First-principles data

At the r2SCAN+D4 level, TeClF5 [P-1] shows a density of 3.48 g/cm³. According to DFT-r2SCAN, CsIrAuAs [P4/nmm, no. 129] has a density of 9.28 g/cm³, an energy above competing phases of 51 meV/atom, a cohesive energy of 3.96 eV/atom and a states at Fermi level of 0.25 per eV per atom. According to DFT-r2SCAN, W$_{2}$Ni$_{2}$BeSi [Cmcm, no. 63] has a density of 12.47 g/cm³, an energy above competing phases of -56 meV/atom, a cohesive energy of 6.02 eV/atom and a states at Fermi level of 0.40 per eV per atom. At the r2SCAN+D4 level, ZrTe2I2 [Cm] shows a density of 4.99 g/cm³. According to DFT-r2SCAN, AlRuO4 [P21/c] has a density of 5.43 g/cm³, an energy above competing phases of 7 meV/atom and a cohesive energy of 5.53 eV/atom. According to r2SCAN+rVV10, PdTcCl$_{6}$ [P$\bar{1}$, no. 2] has a density of 3.86 g/cm³ and a cohesive energy of 3.23 eV/atom. At the DFT-r2SCAN level, CrO2 [C2/m] shows a density of 4.79 g/cm³, an energy above competing phases of 32 meV/atom, a cohesive energy of 5.21 eV/atom and a states at Fermi level of 0.19 per eV per atom. In experiments on CrO2 (P42/mnm), the density is 4.8 g/cm³ (powder) and the cohesive energy is 5.16 eV per atom. According to DFT-r2SCAN, CaBeSi [P$\bar{6}$m2, no. 187] has a density of 2.24 g/cm³, a cohesive energy of 3.89 eV/atom and a states at Fermi level of 0.35 per eV per atom.